Computed values

Heusler alloy Ru₂TiGe (temperature: 900, doping: 20) was studied in scattering in proportion to the density of states in r2SCAN with spin-orbit coupling, where its Seebeck coefficient at 900 K and an electron concentration of 10²⁰ cm⁻³ with a scattering rate proportional to the density of states equals 124 uV/K and its p-type Seebeck coefficient S (10²⁰ cm⁻³, 900 K, DOS-proportional scattering) equals 86 uV/K.